DFT-PBEsol run on Tl2ZrCl4Br2 (C2/m) (remark: without LO-TO splitting) finished: highest optical phonon frequency at Γ = 304 1/cm
r2SCAN+rVV10 run on Mn2Co4AlGe (R-3m), substitutional Cd on the Mn site, 1-in-8 replacement finished: substitution energy E_sub = 2.6 eV
DFT-PBEsol run on CoAsO4 (Imma), (110) surface plane, 8.0 Å slab finished: calculated E_gap = 0.7 eV
DFT-PBEsol run on NiHfAs2, slab cut parallel to the (001) plane, film thickness ~13 Å, plane indexed on the ordered lattice, P replacing the outermost As atoms finished: vacuum work function = 4.6 eV
PET-MAD-S 1.6 (machine-learned potential) run on Y2Pd3Pt3Si (P1) finished: ΘD (elastic) = 252.8 K
DFT-PBEsol run on Au6Si (P4/mmm), neutral N interstitial, 28-atom cell finished: density of states within about 0.4 eV of the Fermi energy = 0.307 states/eV per atom
DFT-HSE06 run on Ca6SiGeN6 (R3) finished: calculated E_gap = 1.2 eV
DFT-HSE06 run on CsSnSb (P63mc) finished: E_f = -0.4 eV/atom
r2SCAN+rVV10 run on Al6C3N2 (R-3m), substitutional W on the Al site (next to 1 N), 1-in-24 replacement (remark: doubtful) finished: total spin moment ms of the cell = 0.232 μ_B, largest local spin magnetic moment μ_spin = 0.051 μ_B
DFT-PBEsol run on Cs4Rb4Te3Se (I4mm) finished: aggregate shear-wave velocity VS = 1.196 km s⁻¹, ΘD (elastic) = 107.6 K
r2SCAN+SOC run on Zr5Ti3N8 (P4/mmm), substitutional W on the Zr site (site 1 of 3), dopant: W, 20% finished: density of states within about 0.4 eV of the Fermi energy = 0.396 states/eV per atom
DFT-PBEsol run on Ni3Sn2Sb2 (Cm), (010) surface plane, 4.0 Å slab finished: vacuum work function = 4.5 eV
r2SCAN+SOC run on LaAuAs (P3m1) finished: density of states within about 0.4 eV of the Fermi energy = 0.487 states/eV per atom
DFT-r2SCAN run on Sc4C2SbP (P-6m2), neutral Sb interstitial, 32-atom cell, from the pure elements finished: E_f = 1.7 eV
SevenNet-0 (machine-learned potential) run on VIr3In2 (P4/mmm) finished: minimum optical phonon frequency ω_min at the Γ point (imaginary modes negative) = 50.19 1/cm
rVV10 run on V3O7 (Pmmn) (remark: doubtful: the moment doesn't fit the electron count, so bands are partly filled on this k-mesh) finished: largest local spin magnetic moment μ_spin = 0.333 μ_B
DFT-PBEsol run on MoCo3Ni4 (I4/mmm), (100) surface plane, 8.7 Å slab finished: density of states within about 0.2 eV of the Fermi energy = 1.262 states/eV per atom, spin polarization ratio near the Fermi energy = -38.11 %, largest local spin magnetic moment μ_spin = 1.877 μ_B
DFT-HSE06 run on MgCu4In (F-43m), substitutional Au on the Cu site, 1-in-16 replacement finished: density of states within about 0.4 eV of the Fermi energy = 0.326 states/eV per atom
DFT-PBEsol run on AgAl (P4/mmm) finished: calculated E_gap = 0.0 eV
TM run on Ga6PAs3Sb2 (C222), neutral Sb vacancy, 24-atom cell (remark: doubtful: the moment doesn't fit the electron count, so bands are partly filled on this k-mesh) finished: total spin moment ms of the cell = 0.662 μ_B, largest local spin magnetic moment μ_spin = 0.120 μ_B
DFT-PBEsol run on AgCu7 (Cmmm), neutral Ag-on-Cu antisite (site 3 of 3), Cu-rich environment, 32 atoms per supercell finished: E_f = 0.0 eV
MS-PBEl run on Na2CdSTe (P3m1), (11-20) surface, 4.6 Å film finished: ionization potential = 4.4 eV
DFT-r2SCAN run on CaVGe3 (P63/mmc), (10-10) surface plane, 15.9 Å slab finished: vacuum work function = 4.1 eV
HSE12s run on CrRh5 (P-62m), (10-10) surface plane, 16.0 Å slab finished: calculated E_gap = 0.0 eV